Calculated properties

F_N–H_i in GaN (gallium mononitride) (charge state +1) was studied in r²SCAN (remark: such values missed their lab check, which had only other elements), where its Ga 2p EB(defective) − EB(pristine) in the initial-state picture for an atom 1.9 Å from the defect centre equals 0.84 eV, its Ga 2p EB(defective) − EB(pristine) in the initial-state picture for an atom 2.1 Å from the defect centre equals 0.77 eV, its initial-state EB(defective) − EB(pristine) for Ga 2p, averaged over 2 atoms 2.4 Å from the defect center equals 0.88 eV, its Ga 2p EB(defective) − EB(pristine) in the initial-state picture for an atom 3.1 Å from the defect centre equals 0.44 eV and its Ga 2p EB(defective) − EB(pristine) in the initial-state picture for an atom 3.5 Å from the defect centre equals 0.31 eV.